Computed values

Crystal  Space group  Functional  Result
tetragonal BaSrIrO4  I4mm, No. 107  MACE-MPA-0 (machine-learned potential)  isotropic shear modulus μ (Hill approximation) 46.95 GPa; Hill Young's modulus E_H 123.8 GPa; single-crystal elastic constant C11 171.0 GPa; single-crystal elastic constant C12 83.42 GPa; single-crystal elastic constant C13 75.24 GPa; single-crystal elastic constant C33 212.2 GPa
tetragonal Mg3FeTe4  P-4m2, No. 115  PET-OMat-S (machine-learned potential)  isotropic shear modulus μ (Hill approximation) 13.31 GPa; Hill Young's modulus E_H 35.70 GPa; maximum phonon frequency at Γ (simulation cell) 281.4 1/cm; isotropic Poisson ratio (VRH) 0.341; polycrystalline longitudinal sound velocity 3.708 km s⁻¹; transverse sound velocity v_t of the polycrystalline aggregate 1.823 km s⁻¹
monoclinic ordered Ga0.75Al0.25As0.75Sb0.25  Pm, No. 6  PET-OMat-S (machine-learned potential)  isotropic shear modulus μ (Hill approximation) 35.25 GPa; Hill Young's modulus E_H 87.20 GPa; isotropic Poisson ratio (VRH) 0.237; Vickers hardness (empirical model) 5.323 GPa; polycrystalline longitudinal sound velocity 4.625 km s⁻¹; transverse sound velocity v_t of the polycrystalline aggregate 2.716 km s⁻¹
cubic Rb4SnS4  P-43m, No. 215  GGA-PBE  isotropic shear modulus μ (Hill approximation) 6.33 GPa; Hill Young's modulus E_H 16.41 GPa; single-crystal elastic constant C11 24.82 GPa; single-crystal elastic constant C12 7.70 GPa; single-crystal elastic constant C44 5.17 GPa
In3GaSe4  P3m1  PET-OMat-S+D3(BJ) (machine-learned potential)  isotropic shear modulus μ (Hill approximation) 13.04 GPa; Hill Young's modulus E_H 33.84 GPa; single-crystal elastic constant C11 65.86 GPa; single-crystal elastic constant C12 22.82 GPa; single-crystal elastic constant C13 12.09 GPa; single-crystal elastic constant C33 37.59 GPa
rhombohedral ordered AlP0.5As0.5  R3m, No. 160  PET-OMAD-S (machine-learned potential)  isotropic shear modulus μ (Hill approximation) 38.53 GPa; Hill Young's modulus E_H 98.83 GPa; single-crystal elastic constant C11 136.4 GPa; single-crystal elastic constant C12 51.09 GPa; single-crystal elastic constant C13 41.27 GPa; single-crystal elastic constant C33 141.9 GPa
Au3CuSi4  P2/m  PET-MAD-S 1.6 (machine-learned potential)  isotropic shear modulus μ (Hill approximation) 28.44 GPa; Hill Young's modulus E_H 79.15 GPa; isotropic Poisson ratio (VRH) 0.392; polycrystalline longitudinal sound velocity 4.107 km s⁻¹; transverse sound velocity v_t of the polycrystalline aggregate 1.732 km s⁻¹; θ_D^el 227.7 K
trigonal Hf4VTa5Si6  P3, No. 143  PET-OMAD-S (machine-learned potential)  isotropic shear modulus μ (Hill approximation) 79.90 GPa; Hill Young's modulus E_H 207.4 GPa; single-crystal elastic constant C11 305.2 GPa; single-crystal elastic constant C12 147.2 GPa; single-crystal elastic constant C13 74.86 GPa; single-crystal elastic constant C33 338.9 GPa